OH-terminated α-cristobalite SiO₂(101) with 4.9 single Si-OH groups per nm², band of the bend of OH bonded to Ru and Si (mixed with the rock of CH3 bonded to C; one mode per cell) at the reacting site after the step O-H* + Ru(EtCp)(dmpd) → O-Ru(dmpd)* + EtCpH (dmpd = 2,4-dimethylpentadienyl), cell area 1.6 nm² by DFT (PBEsol) (remark: such values missed their lab check in r2SCAN+rVV10; the product may have lower forms) => harmonic vibrational frequency 1033 cm-1